Simulation summary

Cd<sub>2</sub>Zn<sub>2</sub>TeSe<sub>3</sub> in No. 160 was studied in DFT (PBEsol), where its cell volume per atom equals 27 Å^3/atom. Within rVV10, a neutral Te vacancy (next to 2 Bi and 1 Sb) in a sheet of BiSbSeTe2 (20-atom cell) is found to have a computed widest gap in the density of states around E<sub>F</sub> of 0.560 eV and a computed highest occupied to lowest unoccupied eigenvalue gap of 0.560 eV. O substituting for N (site 1 of 2) in Hf5C2N3 in C2/m (1 in 9) was studied in r2SCAN meta-GGA, where its density of electronic states g(E) within roughly 0.4 eV on either side of the Fermi level equals 0.222 states/eV per atom. Within DFT (PBEsol), Ta<sub>Nb</sub> in β-Nb<sub>2</sub>N (x_Ta = 16.7%) is found to have a density of electronic states g(E) within roughly 0.4 eV on either side of the Fermi level of 0.406 states/eV per atom. A sheet of In6TeSSe4 in Cm (1 layer) was studied in DFT-LDA (remark: doubtful: it includes the strain energy of another functional's geometry), where its formation energy equals -0.4 eV atom⁻¹. Within DFT (PBE), a sheet of GaSe is found to have a computed band-gap energy of 2.1 eV. A (110)-oriented surface of MoGeSi in No. 107 (4.6 Å thick film) was studied in PET-OMAD-S (machine-learned potential), where its surface energy σ equals 1.9 J/m². A 2D sheet of GeGa<sub>2</sub>Te<sub>4</sub> in No. 160 (2 monolayers) was studied in DFT-LDA, where its computed band-gap energy equals 0.0 eV. Within DFT (PBEsol), Co substituting for Mn (3-fold site) in Mn2RuPtP2 in Pmn21 (12.5% Co) is found to have a density of electronic states g(E) within roughly 0.4 eV on either side of the Fermi level of 0.506 states/eV per atom, a spin polarization near the Fermi level of -27.00 %, a total magnetization of the cell of 22.04 μ_B and a maximum local spin moment of 2.951 μ_B. Within r2SCAN meta-GGA, Nb<sub>2</sub>CN in No. 123 is found to have a cell volume per atom of 11 Å^3/atom. MoTaV2O8 in Cm was studied in SevenNet-0 (machine-learned potential), where its θ<sub>D</sub> from elastic constants equals 352.0 K. Within PBE+D3, a sheet of Sb2S3 in Pnma (2 layers) is found to have a hole conductivity effective mass (directional harmonic mean) of 0.918 m_e. Within DFT-LDA, Sb<sub>In</sub><sup>×</sup> in CuAu-ordered InGaSb<sub>2</sub> (32-site supercell, all Δμ = 0 relative to the elemental phases) (remark: doubtful: it includes the strain energy of another functional's geometry) is found to have a defect formation enthalpy ΔH<sub>f</sub> of 1.3 eV. Within r2SCAN meta-GGA, a (110)-oriented surface of Ge in No. 206 (H-passivated thin film, t = 4.9 Å) is found to have an electron affinity of 3.3 eV. A (100)-oriented surface of HfTiN in No. 65 (13.9 Å thick film) was studied in SevenNet-0 (machine-learned potential), where its surface energy σ equals 1.7 J/m². A (11-20)-oriented surface of InBPSb in No. 156 (3.9 Å thick film) was studied in PBE0@PBE, where its computed band-gap energy equals 2.1 eV.